We ran r2SCAN+rVV10 on (cyclopentadienyl)tris(dimethylamido)hafnium adsorbed on (2×1)-O/W(110) with 1/2 ML of O at 3-fold sites (1.13 nm² supercell) (remark: crowded by its periodic images) and found that its μ_cell(after adsorption) − μ_cell(before adsorption), positive for the positive end outward is 0.90 e Å, its work function change upon adsorption is -1.46 eV, its ZPE correction to E_ads is 0.24 eV and its harmonic ΔS of adsorption at 250 °C and 1 bar is -309 J/(mol K).

We ran r²SCAN on Ru in solid solution in molybdenum monocarbide (MoC) [P6̄m2] (Δμ_i ≤ 0 and vacancy E_f ≥ 0 as the only bounds on the rich limits, no limits from other compounds) (remark: not checked against measurements) and found that its activation energy for interstitial diffusion at equilibrium under Mo-rich conditions, referenced to the most stable site is 9.11 eV and its activation energy for interstitial diffusion at equilibrium under C-rich conditions, referenced to the most stable site is 9.54 eV.

We ran r²SCAN on the interface between fcc Cu(111) and hcp Ru(0001) with 14.9 interfacial oxygen atoms per nm² (stack order bottom → top, 13:12 coincidence-lattice match, strained by at most 1.4%, twist angle 16° between consecutive crystals' close-packed rows) (remark: an idealized interface) and found that its Bader charge transfer per unit area, O (positive when the O donates electrons) is -14.3 e/nm².

We ran GGA-PBEsol on V on C's site in 3C-SiC [F-43m] (charge +3, V relaxed off the site, like an interstitial beside a vacancy) and found that its length of each of the 3 shortest V–C contacts, counting neighbors of V and of its unrelaxed position is 1.99 angstrom, its V–C bond-stretching force constant k (3 closest C among the neighbours of V and of its original site) is 10.0 eV/Å², its length of each of the 3 shortest V–Si contacts, counting neighbors of V and of its unrelaxed position is 2.27 angstrom, its V–Si bond-stretching force constant k (3 closest Si among the neighbours of V and of its original site) is 12.8 eV/Å², its vanadium–silicon separation for the 4th to 6th nearest Si atoms in the combined coordination environment of V and its original site is 2.49 angstrom and its k_stretch(V–Si) for the 4th–6th closest Si to V among those adjacent to it or to its initial site is 7.2 eV/Å².

We ran r2SCAN+rVV10 on r2SCAN geometries on a single interstitial Ru atom in a-Ga₂O₃ (averaged over the lowest-energy site in each cell) (remark: not checked against measurements; a learned potential made the glass; an electronic state is unsure; charge or spin leaves the guest in some cells) and found that its (2+/1+) CTL above the VBM is 1.93 eV.

We ran transition-state theory on HSE06-D3(BJ)//r2SCAN+rVV10 on tetrakis(dimethylamido)hafnium adsorbed on a full inhibitor layer of acetylacetone (enol) (bound by Hacac + OH* → C5H7O2* + H2O; 3.1 per nm²) on a-Ta₂O₅ (4.7 OH/nm²) (1.27 nm² supercell) (remark: not checked against measurements; one patch of a glass that a learned potential made; the slab has a lower form; with estimated vibrations) and found that its Arrhenius activation energy E_a,des for desorption of the intact molecule, T = 250 °C is 0.78 eV, its log10 k_des (k_des in s⁻¹) for desorption of the intact molecule at 150 °C is 9.8, its log10 k_des (k_des in s⁻¹) for desorption of the intact molecule at 250 °C is 11.6 and its log10 k_des (k_des in s⁻¹) for desorption of the intact molecule at 350 °C is 12.8.

We ran HSE06 on L21 LuCu₂In (remark: not checked against measurements) and found that its combined area of the spin-up and spin-down Fermi surfaces is 20.0 Å⁻², its average carrier speed at the Fermi level is 9.02 ×10⁵ m/s and its density of states at the Fermi level is 0.263 states/(eV atom).

When an O atom (bonded to 2 In and 1 Ga; 3.38 Å from the defect) at interstitial H (charge -1; as H on metal; nearest metals In at 1.8 Å, In at 2.6 Å, In at 3.2 Å, In at 3.4 Å and Ga at 3.4 Å) in In-Ga-Zn oxide (amorphous, 1:2:1 metal atomic ratio) is calculated with HSE06 on r2SCAN geometries (remark: such values missed their lab check; a learned potential made the glass; usually not the lowest form at this charge), the ¹⁷O quadrupole coupling C_Q (eQV_zz/h) is 5.47 MHz.

We ran PBE0-D3(BJ)/SMD//B3LYP-D4 on the aqueous cleavage of the Si-Si bond of SiH3-SiH3 (a cluster model of silicon) by HF2⁻ with NH4⁺ (reactants plus 3 explicit H2O, preformed etchant complex conc. 1 M, associative mechanism) (remark: this method missed its lab check; the change with temperature is unreliable) and found that its common logarithm of the transition-state theory (TST) rate per bond per second with 1 molar pre-associated etchant at 80 °C is -3.7.

When Cr-doped monoclinic Hf₀.₅Zr₀.₅O₂ (P21/c) with Cr on 12.5% of cation sites and charge-compensating vacancies on 3.12% of O sites (stress-free, Hf₁₄Zr₁₄Cr₄O₆₂ SQS supercell, one configuration) is calculated with LDA (remark: not checked against measurements), the shortest pseudocubic lattice parameter is 5.015 angstrom, the intermediate axis length of the pseudocubic unit cell is 5.139 angstrom and the max(a_pc, b_pc, c_pc) is 5.161 angstrom.

We ran binary-encounter-Bethe (BEB) theory on Hartree-Fock orbitals with an ωB97M-V threshold on gaseous GeH2MeCl (name: chloro(methyl)germane) (remark: not checked against measurements) and found that its maximum total electron ionization cross section σ_max is 10.1 Å² and its electron energy at which the ionization cross section peaks is 68 eV.

When a Ga atom (bonded to 4 O; 3.86 Å from the defect) at an O vacancy (charge +2; the missing O was bonded to 3 Ga; nearest metals Ga at 2.0 Å, Ga at 2.2 Å, Ga at 2.3 Å, Ga at 3.2 Å and Ga at 3.9 Å) in amorphous In-Ga oxide (In:Ga = 1:5) is calculated with r²SCAN (remark: such values missed their lab check; a learned potential made the glass), the gallium-71 quadrupolar coupling C_Q is -18.3 MHz and the η_Q is 0.89.

When paired Sc_Al and O_N substituents at the 180° DW on (213̄0) in wz-AlN (IDB* with kinks 2.5 u.c. apart, migration step = shift of the existing kinks, q = +1, r_1 = (0.333, 0.667, 0), r_2 = (-0.333, 0.333, 0) (fractional, nonpolar parent cell), A_wall = 82 Å² per defect) is calculated with r2SCAN on r2SCAN+rVV10 geometries (remark: not checked against measurements), the energy barrier for moving the defect-free domain wall over the same wall area is 1.027 eV.

When the reaction O-H* + Ru(PhEt)(Et-chd) → O-Ru(PhEt)(Et-chd·H)* (Ru(PhEt)(Et-chd) = (1-ethyl-1,4-cyclohexadiene)(ethylbenzene)ruthenium) at a full inhibitor layer of trimethoxy(propyl)silane (bound by Si(nPr)(OMe)3 + H* → SiC5H13O2* + CH4O; 2.8 per nm²) on a-SiO₂ (4.1 OH/nm²) (at a gas pressure of 10 Pa, in a 1.45 nm² simulation cell) is calculated with transition-state theory on r2SCAN+rVV10 (remark: not checked against measurements; a structure isn't fully relaxed; crowded by its periodic images; from a constrained structure, not a true saddle; one patch of a glass that a learned potential made; the final products' energy is unknown; the slab has a lower form; with estimated vibrations), the log10 of the net rate per site in s⁻¹ at 150 °C, for this reaction in the absence of competing ones is -68.2, the log10 of the net rate per site in s⁻¹ at 250 °C, for this reaction in the absence of competing ones is -55.6 and the log10 of the net rate per site in s⁻¹ at 350 °C, for this reaction in the absence of competing ones is -47.0.

When the gas-phase reaction GeCl2(thf) → GeCl2 + THF (thf: tetrahydrofuran) is calculated with ωB97M-V//PBE0-D3(BJ) (remark: not checked against measurements), the reaction enthalpy for bond cleavage at 298 K is 78.1 kJ mol⁻¹, the Gibbs free energy change of the reaction at 298 K and 1 bar is 29 kJ mol⁻¹, the Gibbs free energy change of the reaction at 500 K and 1 bar is -6 kJ mol⁻¹ and the Gibbs free energy change of the reaction at 700 K and 1 bar is -39 kJ mol⁻¹.

We ran r2SCAN+rVV10 on the reaction N-H* + Mo(MeCp)(CO)2(NO) → N-Mo(CO)2(NO)* + MeCpH (Mo(MeCp)(CO)2(NO) = dicarbonyl(methylcyclopentadienyl)(nitrosyl)molybdenum) on a-Si₃N₄ with an areal density of 4.3 per nm² for NH₂ and 4.3 per nm² for NH (1.16 nm² supercell) (remark: its edge-sharing tetrahedra may be unusually reactive; one patch of a glass that a learned potential made; the slab has a lower form) and found that its newly formed Mo-N bond length in the product is 2.06 angstrom.

We ran r2SCAN+rVV10 on the reaction GeH4(g) + H* → GeH3* + H2(g) (exchange with a surface group; the molecule's Ge atom gives one of its own H atoms to the leaving group, and takes the surface's) at a surface Si atom at a step's edge on H-covered Si(001)-2×1 with unrebonded SB steps (4.73 nm² cell) (remark: the saddle covers only part of the step) and found that its ZPE(TS) − ZPE(adsorbed state) is -0.12 eV and its zero-point vibrational contribution to the energy of the activated complex, relative to the separated reactants is -0.09 eV.

When the reaction AlH3(N(CH3)3)* → AlH2(N(CH3)3)* + H* on Al/Sc-terminated Al3Sc(111) precovered with 16.4 Al per nm² (surface cell area 1.16 nm²) is calculated with harmonic transition-state theory on rev-vdW-DF2 (remark: this method missed its lab check on clean surfaces' barriers; the surface itself rearranges; the barrier may be too high, as the path starts above the reactants' lowest state; may be too fast, as any rise to the separated fragments isn't counted), the base-10 logarithm of the forward reaction rate constant in s⁻¹ at 200 °C is 7.4, the base-10 logarithm of the forward reaction rate constant in s⁻¹ at 300 °C is 8.4 and the base-10 logarithm of the forward reaction rate constant in s⁻¹ at 400 °C is 9.0.

When polar orthorhombic (Pca21) ZrO2 with Al on 12.5% of the cation sites, Ge on 6.25% of the cation sites and compensating vacancies on 3.12% of the O sites (stress-free, one quasi-random Zr26Al4Ge2O62 cell) is calculated with r2SCAN+rVV10 (remark: the polar phase is strongly distorted), the average effective coordination number of O is 2.9 and the mean bond length around O is 2.059 angstrom.

When gaseous InH2(OSiMe3) (name: dihydrido(trimethylsiloxo)indium) is calculated with binary-encounter-Bethe (BEB) theory on Hartree-Fock orbitals with an ωB97M-V threshold (remark: not checked against measurements), the electron-impact TICS at 10 eV is 0.0925 Å², the electron-impact TICS at 12 eV is 0.689 Å², the electron-impact TICS at 15 eV is 2.25 Å², the electron-impact TICS at 20 eV is 6.46 Å², the electron-impact TICS at 30 eV is 12.2 Å² and the electron-impact TICS at 50 eV is 17.0 Å².

When the gas-phase reaction Ga(acac) → Ga + acac (acac: acetylacetonato) is calculated with a collision-limit estimate on ωB97M-V//PBE0-D3(BJ) (remark: not checked against measurements), the upper-bound log10 k(p→∞) at 200 °C, with k in s⁻¹ is -28.5, the upper-bound log10 k(p→∞) at 300 °C, with k in s⁻¹ is -20.5 and the upper-bound log10 k(p→∞) at 400 °C, with k in s⁻¹ is -14.9.

We ran r2SCAN+rVV10//rev-vdW-DF2 on the reaction SiH2Br2* → SiHBr2* + H* on Si/Ti-terminated C54-TiSi2(131) (axes a < b < c) (remark: not checked against measurements; an adsorbate has partly split) and found that its energy of reaction with all species adsorbed separately is -0.49 eV.

When the gas-phase dissociation SiH(NHMe)⁺ → Si(NHMe) + H⁺ is calculated with ωB97M-V//ωB97X-D3(BJ) (remark: not checked against measurements), the E_diss at 0 K is 8.44 eV.

When an O atom (bonded to 1 Ga and 2 Zn; 3.45 Å from the defect) at an O vacancy (charge +2; the missing O was bonded to 1 Ga and 2 Zn; nearest metals Zn at 2.3 Å, Ga at 2.3 Å, Ga at 3.0 Å, Zn at 3.2 Å and Ga at 3.8 Å) in amorphous InGaZnO4 of low density (5.53 g/cm³) is calculated with r²SCAN (remark: not checked against measurements; a learned potential made the glass; includes a lasting rearrangement of the glass; without the cell's charged background, about 0.2 eV higher per unit of positive charge; with the core hole its sign may differ), the ΔE_B(O 1s, initial state) with respect to the pristine-film O average is -0.01 eV and the initial-state O 1s core-level shift (CLS) from the same atom's binding energy in the pristine structure is 0.01 eV.